crystal  symmetry  system  method  remark  γ_surf [J m-2]
PtPdTeSe3  Pc  (010) surface, 6.0 Å film  r²SCAN  doubtful: it includes the strain energy of another functional's geometry  0.62
MgTiCuIn (110) surface  P4mm  d_slab = 10.7 Å  r²SCAN  -  1.20
Hf2VN3 (10-10) surface  P-3m1  d_slab = 8.1 Å  GGA-PBEsol  doubtful  2.68
MgLa2Cu2 (101) surface  P4/mbm  d_slab = 7.0 Å  GGA-PBEsol  -  1.10
Ir2RhAl8  Immm  (001) surface, 17.1 Å film  HSE  doubtful: it includes the strain energy of another functional's geometry  1.86
Ta3Al2C (001) surface  P4_132  d_slab = 7.0 Å  GGA-PBEsol  -  3.07
NaMnSi2O6 pyroxene (110) surface  -  d_slab = 12.6 Å  GGA-PBEsol  -  0.70
YScSe2 (10-10) surface  P-3m1  d_slab = 9.9 Å  r2SCAN+SOC  -  0.81